First-principles data

Calculations on the Li-Na pair (Li_Mg–Na_Mg) in magnesium monoxide (MgO) (charge 0, spin 1, about C2v symmetry, nucleus: Mg with 6 O at 2.03 to 2.13 Å, 2.03 Å from the atom with the most spin, mean of 2 alike) with r2SCAN on HSE06 geometries (remark: HSE06, which gave the structure, may spread the hole too far) yield a ²⁵Mg quadrupolar coupling constant C_Q of -3.92 MHz and a spin-up minus spin-down electron count in the atom's Voronoi cell of -0.004 electrons.